{"formula": "RhHF5 adsorbed on Al/Rh-terminated RhAl(110)", "xc": "RPBE//rev-vdW-DF2", "remark": "the same calculation in rev-vdW-DF2 missed its lab check; the surface itself rearranges; some starts fell apart, so it may be short-lived", "energy of formation from Rh(s), HF(g) and H2(g) [eV]": 1.75}
{"formula": "O interstitial in amorphous In-Ga-Zn-O (In:Ga:Zn = 5:1:3)", "case": "averaged over sites, Fermi level at E_C, chemical potential from ½O2", "xc": "r2SCAN meta-GGA", "remark": "a learned potential made the glass; not checked against measurements, and a related check on crystals missed", "formation energy of the defect in the 0 charge state [eV]": 0.71, "formation energy of the defect in the -2 charge state [eV]": -0.46}
{"formula": "molybdenum adatom at the silicon-terminated (112) face of tetragonal MoSi2", "xc": "rev-vdW-DF2", "remark": "this method missed its lab check", "E_form relative to bulk Mo [eV]": 0.70}
{"formula": "H interstitial in amorphous In-Ga-Zn-O (In:Ga:Zn = 10:1:1)", "case": "averaged over 6 sites with the hydroxyl O coordinated by 2 In and 1 Zn, E_F at the CBM, referenced to ½H2", "xc": "HSE06 hybrid DFT", "remark": "a learned potential made the glass; not checked against measurements", "formation energy of the defect in the +1 charge state [eV]": -1.23}
{"formula": "cyclo[CH2CH2CH2CHCHCH] adsorbed on Mo(321)", "xc": "RPBE//rev-vdW-DF2", "remark": "the same calculation in rev-vdW-DF2 missed its lab check", "energy of formation from CH4(g) and H2(g) [eV]": 5.36}
{"formula": "Rh(cyclo[C(CHCH3)CHCHCHCH])/Rh(111)", "xc": "RPBE//rev-vdW-DF2", "remark": "the same calculation in rev-vdW-DF2 missed its lab check", "energy of formation from Rh(s), CH4(g) and H2(g) [eV]": 8.73}
{"formula": "interstitial H near the interface of HfO2/SiO2 on Si(001)", "case": "0.7 Å into the Si from interface 1, the upper (001) face of Si against SiO2, bonded to 2 Si at charge +1, bonded to 1 Si at charge -1, Fermi level at the VBM of Si, against H2 molecules", "xc": "HSE06 hybrid DFT", "remark": "one site in one model; not checked against measurements", "formation energy, charge state +1 [eV]": 0.41, "formation energy, charge state 0 [eV]": 1.33, "formation energy, charge state -1 [eV]": 2.24}
{"formula": "substitutional F on the O site in amorphous In-Zn-O (In:Zn = 1:1)", "case": "relative to half a molecule each of F2 and O2, electron chemical potential at the CBM, O site with original nearest neighbours Zn at 1.87, 1.95 Å and In at 2.03 Å", "xc": "HSE06 hybrid DFT", "remark": "a learned potential made the glass; not checked against measurements; one site in one model", "formation energy of the defect in the +1 charge state [eV]": -1.31, "formation energy of the defect in the -1 charge state [eV]": -0.41}